DFT results

formula  symmetry  case  functional  result
Ir7Ga  Fm-3m  -  r²SCAN  formation energy -0.09 eV/atom
HgCd5O6  C2/m  interstitial N  r²SCAN  binding energy of one added N atom -3.40 eV; volume that one added N atom takes up 19.6 Å³; change of the cell's net moment with one N atom added 1.04 μB